Simulation summary

## tungsten ruthenium silicide (WRu₃Si₂) (space group P4/mmm), (103) surface plane, slab: large
learned potential, on a structure that it relaxed and DFT didn't results
ML-potential ΔE_ads(CO) on the ML-relaxed, not DFT-relaxed, structure: -1.851 eV

## Zr₄CN₃ (space group R3̄m), (0001) surface plane
learned potential, on a structure that it relaxed and DFT didn't results
ML-potential ΔE_ads(CO) on the ML-relaxed, not DFT-relaxed, structure: -2.07 eV

## Y6Pd2C (space group C2/m), (10-1) surface
learned potential, on a structure that it relaxed and DFT didn't results
ML-potential ΔE_ads(CO) on the ML-relaxed, not DFT-relaxed, structure: -3.38 eV

## titanium nickel silicide (Ti₃Ni₄Si₄) (space group Immm), (121) surface plane
learned potential, on a structure that it relaxed and DFT didn't results
ML-potential ΔE_ads(CO) on the ML-relaxed, not DFT-relaxed, structure: -1.50 eV

## intermetallic Ti₂NbZn (space group I4/mmm), (001) surface plane
learned potential, on a structure that it relaxed and DFT didn't results
ML-potential ΔE_ads(CO) on the ML-relaxed, not DFT-relaxed, structure: -3.20 eV